Computed values

Calculations on AlGaSb$_{2}$ (P3m1) ((11-20) biaxial strain, ε = -4.5%) with PET-OMat-S (machine-learned potential) (remark: without LO-TO splitting) yield a highest-frequency Γ mode without LO–TO splitting of 332 cm^-1.